Relaxed structures from a DFT study of interstitial Be at the Ga core of the 30° Shockley partial in GaAs (F-43m)

They can include metastable forms and reference structures, such as a clean host or a free molecule. Learned potentials proposed many of the starting structures, and made any amorphous part.

The defect in the dipole's cell (As288BeGa288, charge -2), relaxed in r2SCAN:
577
Lattice="21.4436 -19.6645 0.9696 20.3312 19.6645 -0.8532 0 0 16.0337" pbc="T T T"
As 12.492 9.406 -0.363
Ga 28.728 10.235 -0.276
As 17.191 6.128 -0.187
As 24.152 6.123 -0.15
Ga 19.51 6.939 -0.152
Ga 26.458 6.941 -0.201
As 19.489 9.394 -0.16
As 26.43 9.391 -0.201
Ga 14.826 10.214 -0.233
Ga 21.806 10.211 -0.151
As 14.853 12.677 -0.201
Ga 24.216 3.671 -0.098
As 21.813 12.665 -0.112
Ga 17.187 13.484 -0.123
Ga 24.127 13.489 -0.136
As 24.159 15.942 -0.058
Ga 15.152 0.39 0.036
As 17.249 15.939 -0.032
Ga 19.579 16.774 -0.004
As 12.891 -0.439 0.066
Ga 26.859 -2.863 0.239
Ga 12.951 -2.894 0.268
As 31.639 -3.568 0.39
Ga 10.731 -6.255 0.478
Ga 31.623 -6.056 0.491
As 10.716 -3.849 0.48
As 8.399 -6.999 0.612
Ga 6.132 -2.873 0.75
Ga 33.997 -2.795 0.874
As 6.214 -0.411 0.942
Ga 3.958 0.419 0.987
As 41.198 -0.427 1.122
Ga 38.919 0.413 1.184
As 4.226 2.876 1.221
Ga 6.594 3.666 1.296
As 34.145 -0.356 1.398
As 6.641 6.135 1.381
Ga 34.476 3.72 1.526
As 34.521 6.165 1.55
Ga 8.986 6.927 1.55
Ga 11.327 10.259 1.613
As 11.412 2.793 1.676
As 32.201 2.881 1.738
As 13.684 6.122 1.716
Ga 29.906 6.999 1.683
As 29.894 9.435 1.704
Ga 13.725 3.657 1.786
Ga 27.682 3.675 1.848
As 27.621 6.131 1.793
Ga 16.009 6.94 1.801
As 15.998 9.4 1.784
As 22.962 9.39 1.848
Ga 18.324 10.211 1.842
Ga 25.272 10.207 1.812
As 25.268 12.655 1.85
As 18.43 2.854 1.901
As 25.382 2.855 1.908
Ga 20.738 3.669 1.914
As 20.678 6.122 1.86
Ga 22.989 6.938 1.854
As 18.341 12.667 1.883
Ga 20.663 13.488 1.903
As 9.512 -0.614 1.954
As 23.218 -0.422 2.044
As 30.211 -0.322 1.981
Ga 11.7 0.357 2.049
Ga 18.574 0.402 2.046
Ga 25.516 0.403 2.011
As 20.712 15.942 1.99
Ga 23.032 16.778 1.971
As 16.286 -0.421 2.076
As 18.722 -16.788 2.225
Ga 21.04 -15.959 2.191
As 21.042 -3.689 2.186
Ga 16.399 -2.873 2.202
Ga 23.352 -2.873 2.189
As 21.107 -13.503 2.262
Ga 16.493 -12.681 2.322
Ga 23.431 -12.683 2.272
As 16.501 -10.23 2.34
As 23.455 -10.224 2.295
Ga 18.809 -9.411 2.295
Ga 25.781 -9.407 2.339
As 18.789 -6.959 2.273
As 25.778 -6.946 2.307
Ga 14.156 -6.154 2.342
Ga 21.099 -6.142 2.257
As 14.109 -3.705 2.278
As 28.077 -3.649 2.281
Ga 30.4 -2.761 2.323
Ga 28.106 -6.112 2.376
Be 32.19 0.67 2.393
As 30.449 -10.256 2.48
Ga 11.882 -9.445 2.464
As 11.869 -7.011 2.484
As 32.791 -6.926 2.532
Ga 9.554 -2.966 2.468
Ga 7.241 -6.189 2.636
As 7.253 -3.755 2.706
Ga 35.134 -6.145 2.76
As 35.188 -3.686 2.853
Ga 7.535 0.382 2.94
Ga 37.545 -2.891 2.952
As 2.822 -0.421 2.982
Ga 0.546 0.417 3.045
As 37.787 -0.439 3.171
Ga 35.519 0.386 3.346
As 7.787 2.831 3.305
As 35.621 2.867 3.488
Ga 10.163 3.587 3.604
As 10.161 6.077 3.587
Ga 33.379 6.988 3.57
As 12.493 9.409 3.645
Ga 31.08 3.824 3.733
As 31.054 6.243 3.679
Ga 12.488 6.931 3.693
Ga 28.738 10.231 3.73
As 14.928 2.846 3.831
As 28.831 2.865 3.849
As 17.188 6.125 3.821
Ga 26.462 6.95 3.803
As 19.489 9.393 3.848
As 26.433 9.399 3.805
Ga 14.825 10.221 3.776
As 14.847 12.685 3.809
As 21.913 2.852 3.928
Ga 17.243 3.668 3.884
Ga 24.214 3.671 3.905
As 24.156 6.125 3.855
Ga 19.508 6.938 3.857
Ga 21.807 10.211 3.857
As 21.817 12.666 3.896
Ga 17.181 13.488 3.89
Ga 24.132 13.49 3.871
As 24.173 15.945 3.948
As 26.653 -0.415 4.04
Ga 22.049 0.4 4.034
Ga 28.948 0.389 3.978
As 17.237 15.944 3.987
Ga 19.568 16.774 4.01
As 12.804 -0.443 4.111
As 19.757 -0.419 4.053
Ga 15.091 0.394 4.058
As 22.183 -16.784 4.187
Ga 24.519 -15.959 4.199
As 17.571 -3.692 4.208
As 24.536 -3.689 4.215
Ga 19.87 -2.87 4.178
Ga 26.852 -2.859 4.246
Ga 17.582 -15.961 4.252
As 17.642 -13.505 4.31
As 24.587 -13.5 4.278
Ga 19.954 -12.684 4.275
Ga 26.924 -12.692 4.343
As 19.969 -10.228 4.297
Ga 22.286 -9.411 4.294
As 15.325 -6.964 4.336
As 22.27 -6.956 4.27
Ga 17.627 -6.142 4.277
Ga 24.59 -6.142 4.294
Ga 12.941 -2.892 4.28
As 13.048 -10.243 4.444
As 26.953 -10.225 4.356
Ga 15.347 -9.411 4.353
As 29.301 -6.928 4.406
As 31.665 -3.574 4.398
Ga 29.287 -9.405 4.458
Ga 10.7 -6.173 4.489
Ga 31.63 -6.056 4.499
As 10.663 -3.729 4.495
As 8.395 -6.994 4.62
Ga 32.24 0.651 4.69
Ga 6.161 -2.895 4.753
Ga 34.043 -2.832 4.866
As 6.31 -0.433 4.907
Ga 4.028 0.412 4.977
As 41.162 -0.426 5.15
Ga 38.877 0.41 5.222
As 4.239 2.873 5.224
As 34.339 -0.423 5.317
Ga 6.6 3.671 5.297
As 6.644 6.137 5.384
Ga 34.493 3.752 5.503
As 34.534 6.19 5.554
Ga 8.988 6.925 5.558
Ga 11.327 10.256 5.623
As 11.392 2.796 5.683
As 32.227 2.937 5.657
As 13.679 6.116 5.726
Ga 29.906 7.003 5.71
As 29.893 9.439 5.721
Ga 13.718 3.648 5.8
Ga 27.661 3.69 5.832
As 27.615 6.143 5.802
Ga 16.006 6.936 5.81
As 15.997 9.397 5.791
Ga 18.324 10.208 5.849
Ga 25.272 10.206 5.821
As 30.27 -0.335 5.944
As 18.432 2.855 5.908
As 25.369 2.856 5.916
Ga 20.74 3.669 5.921
As 20.679 6.122 5.867
Ga 22.99 6.937 5.859
As 22.962 9.389 5.856
As 18.344 12.664 5.888
As 25.265 12.653 5.861
Ga 20.665 13.487 5.909
Ga 18.584 0.403 6.036
Ga 25.488 0.402 6.028
As 20.717 15.941 5.993
Ga 23.037 16.78 5.975
As 16.3 -0.423 6.058
As 23.197 -0.423 6.06
Ga 11.588 0.361 6.088
As 18.72 -16.79 6.239
Ga 21.037 -15.96 6.204
As 21.039 -3.688 6.196
Ga 16.401 -2.875 6.202
Ga 23.349 -2.873 6.196
As 21.105 -13.503 6.272
Ga 16.503 -12.667 6.327
Ga 23.428 -12.682 6.282
As 16.505 -10.219 6.35
As 23.453 -10.224 6.303
Ga 18.813 -9.405 6.305
Ga 25.78 -9.409 6.348
As 18.789 -6.955 6.284
As 25.777 -6.949 6.314
Ga 14.159 -6.156 6.344
Ga 21.099 -6.14 6.267
As 14.113 -3.707 6.279
As 28.075 -3.656 6.283
Ga 30.396 -2.764 6.308
Ga 28.104 -6.117 6.381
As 30.45 -10.258 6.489
Ga 11.882 -9.444 6.456
As 11.87 -7.012 6.457
As 32.789 -6.931 6.543
Ga 7.239 -6.194 6.649
Ga 9.539 -2.973 6.563
As 7.24 -3.761 6.734
Ga 35.129 -6.147 6.781
As 35.176 -3.689 6.885
Ga 37.526 -2.879 6.97
As 9.573 -0.606 7.018
As 2.849 -0.42 6.963
Ga 0.571 0.415 7.031
Ga 7.396 0.395 6.972
As 37.702 -0.42 7.215
Ga 35.407 0.438 7.35
As 7.762 2.833 7.314
As 35.598 2.897 7.491
Ga 10.153 3.576 7.621
As 10.155 6.069 7.599
Ga 33.372 6.988 7.575
Ga 31.081 3.733 7.665
As 31.067 6.182 7.682
Ga 12.484 6.926 7.702
As 12.492 9.404 7.653
Ga 28.729 10.236 7.738
As 14.937 2.843 7.84
As 28.808 2.885 7.837
As 17.191 6.128 7.83
Ga 26.455 6.946 7.813
As 26.429 9.395 7.815
Ga 14.826 10.213 7.785
As 14.853 12.675 7.816
Ga 28.985 0.436 7.875
As 21.908 2.851 7.938
Ga 17.246 3.672 7.891
Ga 24.209 3.673 7.914
As 24.15 6.125 7.865
Ga 19.511 6.939 7.865
As 19.49 9.393 7.857
Ga 21.807 10.21 7.866
As 21.813 12.665 7.906
Ga 17.185 13.485 7.893
Ga 24.127 13.488 7.881
As 26.686 -0.409 8.023
Ga 22.025 0.398 8.045
As 17.247 15.94 7.984
As 24.159 15.941 7.96
Ga 19.579 16.774 8.014
As 12.891 -0.439 8.083
As 19.733 -0.42 8.065
Ga 15.153 0.39 8.054
As 22.191 -16.786 8.193
Ga 24.526 -15.961 8.205
As 17.562 -3.69 8.218
As 24.537 -3.686 8.22
Ga 19.862 -2.871 8.186
Ga 26.855 -2.856 8.243
Ga 17.576 -15.961 8.261
As 17.639 -13.503 8.319
As 24.589 -13.502 8.283
Ga 19.952 -12.685 8.284
As 19.97 -10.228 8.305
Ga 22.286 -9.411 8.303
As 15.317 -6.964 8.347
As 22.271 -6.956 8.278
Ga 17.62 -6.141 8.286
Ga 24.591 -6.141 8.301
Ga 12.951 -2.894 8.285
Ga 26.926 -12.698 8.351
As 26.952 -10.231 8.364
Ga 15.34 -9.412 8.363
As 29.294 -6.934 8.415
As 31.64 -3.583 8.402
As 13.036 -10.234 8.453
Ga 29.285 -9.41 8.466
Ga 10.731 -6.255 8.495
Ga 31.623 -6.065 8.508
As 10.716 -3.849 8.497
As 8.399 -6.998 8.628
Ga 6.133 -2.874 8.768
Ga 33.995 -2.815 8.883
As 6.215 -0.411 8.96
Ga 3.958 0.418 9.006
As 41.195 -0.427 9.141
Ga 38.914 0.41 9.197
As 4.226 2.875 9.24
As 34.173 -0.375 9.315
Ga 6.594 3.665 9.313
As 6.64 6.133 9.398
Ga 34.489 3.743 9.529
As 34.527 6.184 9.563
Ga 8.985 6.925 9.567
Ga 11.327 10.252 9.631
As 11.412 2.793 9.693
As 32.184 3.003 9.682
As 13.684 6.122 9.733
Ga 29.904 7.004 9.69
As 29.893 9.439 9.719
Ga 13.725 3.657 9.804
As 27.618 6.139 9.808
Ga 16.009 6.939 9.819
As 15.998 9.399 9.802
Ga 25.273 10.207 9.831
As 30.033 -0.411 9.93
As 18.431 2.854 9.918
As 25.373 2.857 9.921
Ga 20.739 3.668 9.932
Ga 27.668 3.684 9.857
As 20.679 6.122 9.878
Ga 22.991 6.937 9.871
As 22.963 9.389 9.866
Ga 18.324 10.21 9.858
As 18.341 12.667 9.898
As 25.269 12.654 9.868
Ga 20.663 13.487 9.92
As 9.513 -0.615 9.973
Ga 25.494 0.404 10.007
As 20.712 15.942 10.007
Ga 23.032 16.777 9.989
As 16.288 -0.42 10.093
As 23.203 -0.423 10.054
Ga 11.701 0.357 10.066
Ga 18.576 0.402 10.063
As 18.724 -16.791 10.241
Ga 21.039 -15.961 10.209
As 21.039 -3.689 10.202
Ga 16.399 -2.872 10.219
Ga 23.348 -2.873 10.202
As 21.106 -13.505 10.279
Ga 16.498 -12.671 10.337
Ga 23.428 -12.687 10.29
As 23.45 -10.229 10.311
Ga 18.811 -9.408 10.312
As 18.789 -6.957 10.29
As 25.766 -6.958 10.323
Ga 21.099 -6.141 10.273
As 14.109 -3.704 10.295
As 28.047 -3.678 10.293
Ga 30.367 -2.822 10.325
Ga 32.162 0.656 10.329
As 16.503 -10.222 10.356
Ga 25.776 -9.416 10.355
Ga 14.157 -6.153 10.359
Ga 28.092 -6.135 10.391
As 30.448 -10.259 10.497
Ga 11.882 -9.443 10.481
As 11.869 -7.01 10.501
As 32.792 -6.934 10.549
Ga 9.555 -2.967 10.486
Ga 7.243 -6.191 10.654
As 7.254 -3.756 10.723
Ga 35.133 -6.151 10.779
As 35.185 -3.692 10.87
Ga 37.543 -2.894 10.967
As 2.82 -0.422 11.001
Ga 7.535 0.382 10.957
Ga 0.543 0.416 11.063
As 37.772 -0.44 11.187
Ga 35.49 0.362 11.295
As 7.787 2.83 11.322
As 35.608 2.849 11.489
Ga 10.164 3.587 11.622
As 10.161 6.077 11.604
Ga 33.379 6.988 11.587
Ga 31.069 3.853 11.687
As 31.046 6.265 11.698
Ga 12.488 6.93 11.711
As 12.493 9.408 11.664
Ga 28.74 10.227 11.749
As 14.928 2.845 11.849
As 28.828 2.865 11.847
As 17.189 6.124 11.839
Ga 26.464 6.948 11.822
As 26.434 9.397 11.824
Ga 14.825 10.221 11.795
As 14.846 12.685 11.828
Ga 28.869 0.385 11.922
As 21.915 2.852 11.948
Ga 17.244 3.667 11.902
Ga 24.216 3.67 11.925
As 24.158 6.124 11.874
Ga 19.508 6.937 11.874
As 19.49 9.392 11.865
Ga 21.807 10.211 11.874
As 21.817 12.665 11.913
Ga 17.181 13.486 11.906
Ga 24.133 13.49 11.889
As 17.237 15.941 12.001
As 24.174 15.944 11.966
Ga 19.567 16.775 12.026
As 12.805 -0.443 12.129
As 19.759 -0.419 12.072
As 26.598 -0.426 12.052
Ga 15.093 0.394 12.075
Ga 22.052 0.4 12.055
As 22.181 -16.786 12.206
Ga 24.518 -15.961 12.218
As 17.571 -3.692 12.226
As 24.525 -3.695 12.231
Ga 19.87 -2.871 12.195
Ga 17.573 -15.969 12.262
As 17.637 -13.51 12.325
As 24.586 -13.502 12.295
Ga 19.95 -12.688 12.291
As 19.966 -10.232 12.313
Ga 22.282 -9.415 12.312
As 22.265 -6.96 12.287
Ga 17.627 -6.142 12.294
Ga 24.584 -6.148 12.311
Ga 12.942 -2.892 12.298
Ga 26.84 -2.868 12.26
Ga 26.923 -12.694 12.36
As 26.951 -10.228 12.373
Ga 15.347 -9.41 12.371
As 15.325 -6.963 12.354
As 29.296 -6.935 12.423
As 31.654 -3.586 12.407
As 13.048 -10.242 12.462
Ga 29.285 -9.411 12.476
Ga 10.7 -6.174 12.508
Ga 31.627 -6.07 12.513
As 10.664 -3.73 12.512
As 8.396 -6.997 12.638
Ga 6.161 -2.896 12.77
Ga 32.211 0.649 12.8
Ga 34.029 -2.843 12.879
As 6.31 -0.434 12.924
Ga 4.029 0.412 12.993
As 41.151 -0.425 13.166
Ga 38.863 0.411 13.234
As 4.24 2.872 13.242
As 34.335 -0.425 13.327
Ga 6.601 3.671 13.314
As 6.644 6.137 13.401
Ga 34.499 3.732 13.512
As 32.2 2.979 13.649
As 34.531 6.175 13.569
Ga 8.989 6.925 13.576
Ga 11.326 10.257 13.641
As 11.392 2.795 13.7
As 13.679 6.115 13.743
Ga 29.904 7 13.736
As 29.894 9.435 13.745
Ga 13.718 3.647 13.817
As 27.618 6.133 13.822
Ga 16.006 6.936 13.827
As 15.998 9.396 13.808
Ga 25.272 10.204 13.84
As 30.167 -0.366 13.896
As 18.434 2.854 13.926
As 25.379 2.856 13.937
Ga 20.742 3.668 13.94
Ga 27.678 3.678 13.852
As 20.68 6.122 13.885
Ga 22.991 6.936 13.878
As 22.962 9.388 13.874
Ga 18.324 10.207 13.866
As 18.344 12.663 13.904
As 25.266 12.652 13.879
Ga 20.665 13.487 13.926
As 20.718 15.942 14.009
Ga 23.037 16.78 13.991
As 16.302 -0.423 14.076
As 23.199 -0.423 14.085
Ga 11.588 0.36 14.105
Ga 18.586 0.403 14.056
Ga 25.488 0.404 14.059
Ga 21.031 -15.962 14.221
As 21.039 -3.689 14.215
Ga 16.402 -2.875 14.22
Ga 23.348 -2.874 14.217
As 18.709 -16.791 14.254
As 21.101 -13.505 14.289
Ga 16.499 -12.674 14.343
Ga 23.425 -12.684 14.299
As 23.451 -10.226 14.32
Ga 18.811 -9.409 14.322
As 18.788 -6.957 14.302
As 25.773 -6.951 14.331
Ga 21.098 -6.142 14.285
As 14.113 -3.708 14.297
As 28.064 -3.661 14.299
Ga 30.388 -2.795 14.321
As 16.503 -10.224 14.366
Ga 25.778 -9.412 14.365
Ga 14.159 -6.157 14.362
Ga 28.101 -6.123 14.398
As 30.45 -10.258 14.507
Ga 11.882 -9.447 14.475
As 11.87 -7.013 14.476
As 32.789 -6.928 14.562
Ga 9.539 -2.973 14.58
Ga 7.239 -6.196 14.666
Ga 35.128 -6.143 14.799
As 7.241 -3.762 14.751
As 35.171 -3.681 14.905
Ga 37.528 -2.889 14.986
As 9.572 -0.606 15.034
As 2.846 -0.419 14.978
Ga 0.568 0.416 15.044
Ga 7.396 0.395 14.988
As 37.706 -0.43 15.236
As 7.763 2.833 15.331
Ga 35.414 0.408 15.412
As 35.584 2.879 15.514
Ga 10.154 3.577 15.638
As 10.156 6.07 15.616
Ga 33.381 6.984 15.596
As 31.076 6.181 15.71
Ga 12.484 6.927 15.719
Ga 31.101 3.735 15.753
Ga 32.161 0.726 15.893
As 14.937 2.842 15.857
As 28.827 2.868 15.861
Ga 17.246 3.672 15.908
Ga 29.001 0.411 15.964
As 21.913 2.85 15.957
As 19.737 -0.419 16.086
As 26.697 -0.417 16.055
Ga 22.031 0.398 16.071
As 22.189 -16.786 16.208
Ga 24.525 -15.961 16.22
As 17.563 -3.691 16.236
As 24.54 -3.687 16.24
Ga 19.863 -2.871 16.205
Ga 17.567 -15.967 16.279
As 17.633 -13.509 16.336
As 24.589 -13.501 16.3
Ga 19.948 -12.688 16.302
As 19.968 -10.231 16.322
Ga 22.285 -9.412 16.321
As 22.272 -6.957 16.296
Ga 17.62 -6.142 16.304
Ga 24.592 -6.142 16.32
Ga 26.927 -12.696 16.368
As 26.953 -10.228 16.382
Ga 15.342 -9.414 16.38
As 15.317 -6.965 16.364
As 29.296 -6.928 16.432
As 13.038 -10.238 16.47
Ga 29.286 -9.406 16.484
